Calculated properties

Formula & Space group & Theory & Remark & Result \\
\hline
Co$_{3}$MgO$_{4}$ & Pm & rigid-ion Morse (force field) & - & modulus of rigidity (Hill average) 32.64 GPa; Young's modulus E in the Hill approximation 89.61 GPa \\
InSr$_{2}$TlZn$_{4}$ & R$\bar{3}$m & PET-OMAD-S (machine-learned potential) & - & modulus of rigidity (Hill average) 15.89 GPa; Young's modulus E in the Hill approximation 42.20 GPa; elastic tensor component C$_{11}$ 62.78 GPa; elastic tensor component C$_{12}$ 30.61 GPa; elastic tensor component C$_{13}$ 29.41 GPa; elastic tensor component C$_{33}$ 63.80 GPa \\
GaAl2P2Sb & P3m1 & PET-OMat-S (machine-learned potential) & - & modulus of rigidity (Hill average) 33.85 GPa; Young's modulus E in the Hill approximation 86.05 GPa; elastic tensor component C$_{11}$ 108.8 GPa; elastic tensor component C$_{12}$ 35.74 GPa; elastic tensor component C$_{13}$ 35.64 GPa; elastic tensor component C$_{33}$ 134.9 GPa \\
Hf4CoIr3Sb4 & P-43m & MACE-MPA-0 (machine-learned potential) & - & modulus of rigidity (Hill average) 70.00 GPa; Young's modulus E in the Hill approximation 183.6 GPa; elastic tensor component C$_{11}$ 265.5 GPa; elastic tensor component C$_{12}$ 110.3 GPa; elastic tensor component C$_{44}$ 65.36 GPa; Poisson's ratio ν$_{H}$ in the Hill approximation 0.311 \\
Co3PtSi4 & R3 & GFN1-xTB (tight binding) & - & modulus of rigidity (Hill average) 50.50 GPa; Young's modulus E in the Hill approximation 135.9 GPa; elastic tensor component C$_{11}$ 223.4 GPa; elastic tensor component C$_{12}$ 124.4 GPa; elastic tensor component C$_{13}$ 110.9 GPa; elastic tensor component C$_{33}$ 188.2 GPa \\
Ga$_{3}$SSe$_{2}$ & Cm & PET-OMAD-S+D3(BJ) (machine-learned potential) & - & modulus of rigidity (Hill average) 24.03 GPa; Young's modulus E in the Hill approximation 59.81 GPa \\
Li$_{2}$NiS$_{4}$V & C2/m & SevenNet-0 (machine-learned potential) & - & modulus of rigidity (Hill average) 15.90 GPa; Young's modulus E in the Hill approximation 43.14 GPa \\
ordered Sn$_{0.5}$Ge$_{0.5}$O$_{2}$ & P$\bar{4}$2$_{1}$m & rigid-ion Morse (force field) & - & modulus of rigidity (Hill average) 139.3 GPa; Young's modulus E in the Hill approximation 351.0 GPa; elastic tensor component C$_{11}$ 366.3 GPa; elastic tensor component C$_{12}$ 189.1 GPa; elastic tensor component C$_{13}$ 147.4 GPa; elastic tensor component C$_{33}$ 504.8 GPa \\
Cd6Sn2Se7Te & Pm & PET-OMAD-S (machine-learned potential) & - & modulus of rigidity (Hill average) 25.72 GPa; Young's modulus E in the Hill approximation 67.42 GPa; Poisson's ratio ν$_{H}$ in the Hill approximation 0.310; polycrystalline longitudinal elastic wave velocity v$_{l}$ 3.677 km s⁻¹; polycrystalline shear wave velocity 1.927 km s⁻¹; Θ$_{D}$ (elastic) 222.9 K \\
Al$_{2}$Ga$_{2}$NSb$_{3}$ & P$\bar{4}$m2 & MACE-MPA-0 (machine-learned potential) & doubtful: it relaxed to a cell whose proportions differ from the given one's by over 8% & modulus of rigidity (Hill average) 15.65 GPa; Young's modulus E in the Hill approximation 42.94 GPa; elastic tensor component C$_{11}$ 61.40 GPa; elastic tensor component C$_{12}$ 45.46 GPa; elastic tensor component C$_{13}$ 53.29 GPa; elastic tensor component C$_{33}$ 100.9 GPa \\
Ca$_{2}$O$_{6}$SnTi & Fm$\bar{3}$m & LAK & doubtful: the cell is unstable against strain in DFT & modulus of rigidity (Hill average) 95.90 GPa; Young's modulus E in the Hill approximation 244.4 GPa; elastic tensor component C$_{11}$ 339.9 GPa; elastic tensor component C$_{12}$ 100.9 GPa; elastic tensor component C$_{44}$ 82.76 GPa; Poisson's ratio ν$_{H}$ in the Hill approximation 0.274 \\
ordered In$_{0.5}$Ga$_{0.5}$Sb & P3m1 & PBE & doubtful & modulus of rigidity (Hill average) 19.60 GPa; Young's modulus E in the Hill approximation 50.48 GPa; elastic tensor component C$_{11}$ 65.36 GPa; elastic tensor component C$_{12}$ 32.78 GPa; elastic tensor component C$_{13}$ 18.61 GPa; elastic tensor component C$_{33}$ 86.79 GPa \\
TaSiC2 & P3m1 & PET-OMat-S (machine-learned potential) & - & modulus of rigidity (Hill average) 82.96 GPa; Young's modulus E in the Hill approximation 217.4 GPa; elastic tensor component C$_{11}$ 336.1 GPa; elastic tensor component C$_{12}$ 103.2 GPa; elastic tensor component C$_{13}$ 110.5 GPa; elastic tensor component C$_{33}$ 409.7 GPa \\
Al$_{2}$BiIn$_{2}$P$_{3}$ & Pm & MACE-MPA-0 (machine-learned potential) & - & modulus of rigidity (Hill average) 19.24 GPa; Young's modulus E in the Hill approximation 52.14 GPa; Poisson's ratio ν$_{H}$ in the Hill approximation 0.355; polycrystalline longitudinal elastic wave velocity v$_{l}$ 4.274 km s⁻¹; polycrystalline shear wave velocity 2.027 km s⁻¹; Θ$_{D}$ (elastic) 229.3 K \\
HINa$_{2}$O & Pnma & PBEsol & - & modulus of rigidity (Hill average) 5.18 GPa; Young's modulus E in the Hill approximation 13.59 GPa; Poisson's ratio ν$_{H}$ in the Hill approximation 0.311; polycrystalline longitudinal elastic wave velocity v$_{l}$ 2.679 km s⁻¹; polycrystalline shear wave velocity 1.403 km s⁻¹ \\
Ga$_{2}$Pt$_{2}$Y & I4/mmm & PET-OMat-S (machine-learned potential) & - & modulus of rigidity (Hill average) 38.34 GPa; Young's modulus E in the Hill approximation 103.6 GPa; elastic tensor component C$_{11}$ 137.0 GPa; elastic tensor component C$_{12}$ 102.8 GPa; elastic tensor component C$_{13}$ 95.14 GPa; elastic tensor component C$_{33}$ 192.2 GPa \\